DFT results

At the r2SCAN + SOC level, PbAcO2Br [No. 107] shows a magnitude of the valence-band spin splitting of 34 meV, an energy separation of the spin-split conduction bands of 44 meV and a CB spin-splitting coefficient α of 0.75 eV Å. At the r2SCAN + SOC level, PtAl2Br4Cl4 [C2/m] shows a magnitude of the valence-band spin splitting of 0.00 meV, a linear-in-k valence-band spin-splitting parameter of 0.00 eV Å, an energy separation of the spin-split conduction bands of 0.00 meV and a CB spin-splitting coefficient α of 0.00 eV Å. At the r2SCAN + SOC level, Ra2BiAt [No. 166] shows a magnitude of the valence-band spin splitting of 0.00 meV, a linear-in-k valence-band spin-splitting parameter of 0.00 eV Å, an energy separation of the spin-split conduction bands of 0.00 meV and a CB spin-splitting coefficient α of 0.00 eV Å. At the r2SCAN + SOC level, CIF3 [No. 64] shows a magnitude of the valence-band spin splitting of 0.00 meV, a linear-in-k valence-band spin-splitting parameter of 0.00 eV Å, an energy separation of the spin-split conduction bands of 0.00 meV and a CB spin-splitting coefficient α of 0.00 eV Å. At the r2SCAN + SOC level, Y2Te2S [Ibam] shows a magnitude of the valence-band spin splitting of 0.00 meV, a linear-in-k valence-band spin-splitting parameter of 0.00 eV Å, an energy separation of the spin-split conduction bands of 0.00 meV and a CB spin-splitting coefficient α of 0.00 eV Å. At the r2SCAN + SOC level, C9H9FN2O [P-1] shows a magnitude of the valence-band spin splitting of 0.00 meV, a linear-in-k valence-band spin-splitting parameter of 0.00 eV Å, an energy separation of the spin-split conduction bands of 0.00 meV and a CB spin-splitting coefficient α of 0.00 eV Å. At the r2SCAN + SOC level, CaP4 [P21/c] shows a magnitude of the valence-band spin splitting of 0.00 meV, a linear-in-k valence-band spin-splitting parameter of 0.00 eV Å, an energy separation of the spin-split conduction bands of 0.00 meV and a CB spin-splitting coefficient α of 0.00 eV Å. According to r2SCAN + SOC, TlScSnCl6 [No. 149] has a magnitude of the valence-band spin splitting of 0.00 meV, a linear-in-k valence-band spin-splitting parameter of 0.05 eV Å and an energy separation of the spin-split conduction bands of 61 meV. According to r2SCAN + SOC, Rb6H4S [No. 63] has a magnitude of the valence-band spin splitting of 0.00 meV, a linear-in-k valence-band spin-splitting parameter of 0.00 eV Å, an energy separation of the spin-split conduction bands of 0.00 meV and a CB spin-splitting coefficient α of 0.00 eV Å. According to r2SCAN + SOC, KCu2NbSe4 [No. 40] has a magnitude of the valence-band spin splitting of 0.00 meV and an energy separation of the spin-split conduction bands of 1 meV. At the r2SCAN + SOC level, CsLiPbS2 [No. 12] shows a magnitude of the valence-band spin splitting of 0.00 meV, a linear-in-k valence-band spin-splitting parameter of 0.00 eV Å, an energy separation of the spin-split conduction bands of 0.00 meV and a CB spin-splitting coefficient α of 0.00 eV Å. According to r2SCAN + SOC, C14H12CdN4OS2 [No. 15] has a magnitude of the valence-band spin splitting of 0.00 meV, a linear-in-k valence-band spin-splitting parameter of 0.00 eV Å, an energy separation of the spin-split conduction bands of 0.00 meV and a CB spin-splitting coefficient α of 0.00 eV Å. According to r2SCAN + SOC, Li2CdSiS4 [I-4] has a magnitude of the valence-band spin splitting of 0.00 meV, a linear-in-k valence-band spin-splitting parameter of 0.14 eV Å and an energy separation of the spin-split conduction bands of 0.00 meV. According to r2SCAN + SOC, BaO [No. 194] has a magnitude of the valence-band spin splitting of 0.00 meV, a linear-in-k valence-band spin-splitting parameter of 0.00 eV Å, an energy separation of the spin-split conduction bands of 0.00 meV and a CB spin-splitting coefficient α of 0.00 eV Å. According to r2SCAN + SOC, tetragonal CsPb2Cl5 has a magnitude of the valence-band spin splitting of 0.00 meV, a linear-in-k valence-band spin-splitting parameter of 0.00 eV Å, an energy separation of the spin-split conduction bands of 0.00 meV and a CB spin-splitting coefficient α of 0.00 eV Å. According to r2SCAN + SOC, C15H15F3N2O2S [No. 2] has a magnitude of the valence-band spin splitting of 0.00 meV, a linear-in-k valence-band spin-splitting parameter of 0.00 eV Å, an energy separation of the spin-split conduction bands of 0.00 meV and a CB spin-splitting coefficient α of 0.00 eV Å.